DFT results

Na5F4Br (I4/m, no. 87); r2SCAN+D3(BJ); formation energy: -2.67 eV atom⁻¹
Ga4AsP3 (Amm2, no. 38); DFT-PBEsol; largest normal-mode wavenumber at the simulation cell's Brillouin-zone center: 385.1 cm^-1; E_mix (ref. GaAs and GaP, both P42/mnm): 5.691 meV/atom
Zr2Mo3Al (R-3m, no. 166), at the lattice parameters of Zr2V3Al; BEEF-vdW; calculated band gap: 0.00 eV
Ca4SbTe2Cl (I4/mmm, no. 139); DFT (LDA); average volume per atom: 28.6 Å³ per atom
MoCu2Al (Cmmm, no. 65); DFT (r2SCAN); D(E) averaged from about 0.4 eV below to about 0.4 eV above E_F: 0.282 states/eV per atom; largest normal-mode wavenumber at the simulation cell's Brillouin-zone center: 373.5 cm^-1
HfMnIrRh (F-43m); hybrid DFT (HSE06); softest optical mode frequency at q = 0 (negative if unstable): 157.5 cm^-1
TaTiV2N4 (Pmm2, no. 25); DFT-PBEsol; formation energy: -1.38 eV atom⁻¹
L12 NbCo3; DFT (LDA); average volume per atom: 11.3 Å³ per atom
Sr2CaPbTe4 (P2/m, no. 10), [001] axis strained uniaxially by +1%; MACE-MPA-0 (machine-learned potential); average volume per atom: 36.3 Å³ per atom
Ge7Si3 (Imm2, no. 44); GFN1-xTB (tight binding); average volume per atom: 23.6 Å³ per atom
In2Si (I4/mcm); SevenNet-l3i5 (machine-learned potential) (remark: doubtful: it relaxed to a cell whose proportions differ from the given one's by over 8%); formation energy: 0.23 eV atom⁻¹
LuGdO4 (Cm); DFT-PBEsol; magnetic moment: 1.17 μ_B/atom
In2S2Te (Cc, no. 9); hybrid DFT (HSE06); average volume per atom: 31.6 Å³ per atom
AuF2 (gold difluoride) (Cmce, no. 64); r2SCAN+D4; average volume per atom: 15.1 Å³ per atom
Ag2HgGeSe2Te2 (Fmm2, no. 42); DFT (r2SCAN); density ρ: 6.361 g/cm³; mean nearest-neighbour distance: 2.561 Å; a-axis lattice constant: 8.645 Å; length of lattice vector b: 8.860 Å; lattice parameter c: 12.30 Å; average distance from the Ge site to its 4 nearest neighbors: 2.505 Å
CsF2 (I4/mmm); DFT-PBEsol (remark: without LO-TO splitting); highest optical phonon frequency at Γ: 302 cm^-1